DFT results

Interstitial osmium in diamond cubic elemental silicon (Fd-3m, no. 227) (charge -1, spin 1/2, about D2d symmetry, nucleus: Si with 4 Si at 2.30 to 2.35 Å, 4.77 Å from the atom with the most spin, mean of 4 alike) was studied in HSE06 (remark: the isotropic part lacks core polarization), where its ²⁹Si HFC Axx (principal value of smallest magnitude) equals 5.06 MHz, its intermediate-magnitude principal value of the ²⁹Si hyperfine tensor equals 5.40 MHz and its ²⁹Si principal hyperfine coupling constant of largest magnitude equals 6.07 MHz.
A defect pair of a missing silicon atom and interstitial oxygen in 4H-carborundum (4H polytype, charge +1, spin 1/2, on the hexagonal site of Si, about Cs symmetry, nucleus: Si with 4 C at 1.87 to 1.90 Å, 4.57 Å from the atom with the most spin, mean of 2 alike) was studied in HSE06 (remark: a lower, rearranged state exists; the isotropic part lacks core polarization), where its ²⁹Si HFC Axx (principal value of smallest magnitude) equals -7.99 MHz, its intermediate-magnitude principal value of the ²⁹Si hyperfine tensor equals -8.17 MHz and its ²⁹Si principal hyperfine coupling constant of largest magnitude equals -11.9 MHz.
Within HSE06, a defect pair of silicon-site titanium and a missing nitrogen atom in β-trisilicon tetranitride (charge -2, spin 1/2, on the N site with 3 Si at a mean 1.74 Å, about Cs symmetry, nucleus: Si with 4 N at 1.67 to 1.76 Å, 3.2 Å from the atom with the most spin, mean of 2 alike) (remark: the isotropic part lacks core polarization) is found to have a ²⁹Si HFC Axx (principal value of smallest magnitude) of -6.79 MHz, an intermediate-magnitude principal value of the ²⁹Si hyperfine tensor of -6.88 MHz and a ²⁹Si principal hyperfine coupling constant of largest magnitude of -8.50 MHz.
A defect pair of an oxygen self-interstitial and an oxygen self-interstitial in alpha-quartz silicon(IV) oxide (P3221, no. 154) (charge +1, spin 1/2, about C2 symmetry, nucleus: Si with 4 O at 1.60 to 1.64 Å, 2.75 Å from the atom with the most spin, mean of 2 alike) was studied in HSE06 (remark: the isotropic part lacks core polarization), where its ²⁹Si HFC Axx (principal value of smallest magnitude) equals 0.04 MHz, its intermediate-magnitude principal value of the ²⁹Si hyperfine tensor equals 0.08 MHz and its ²⁹Si principal hyperfine coupling constant of largest magnitude equals -1.53 MHz.
A missing nitrogen atom in disilicon dinitride oxide (Si2N2O) (Cmc21, no. 36) (charge +2, spin 1/2, about C1 symmetry, nucleus: Si with 1 O at 1.62 Å and 3 N at 1.71 to 1.75 Å, 2.91 Å from the atom with the most spin) was studied in HSE06 (remark: this charge is never the stable one; the isotropic part lacks core polarization), where its ²⁹Si HFC Axx (principal value of smallest magnitude) equals -11.5 MHz, its intermediate-magnitude principal value of the ²⁹Si hyperfine tensor equals -11.6 MHz and its ²⁹Si principal hyperfine coupling constant of largest magnitude equals -15.4 MHz.
Within HSE06, a defect pair of silicon-site phosphorus and a missing silicon atom in zinc-blende Si0.5Ge0.5 (an ordered alloy, charge 0, spin 1/2, about C1 symmetry, nucleus: Si with 4 Ge at 2.40 to 2.49 Å, 5.81 Å from the atom with the most spin) (remark: the ground state is unsure; the isotropic part lacks core polarization) is found to have a ²⁹Si HFC Axx (principal value of smallest magnitude) of -26.1 MHz, an intermediate-magnitude principal value of the ²⁹Si hyperfine tensor of -26.5 MHz and a ²⁹Si principal hyperfine coupling constant of largest magnitude of -41.2 MHz.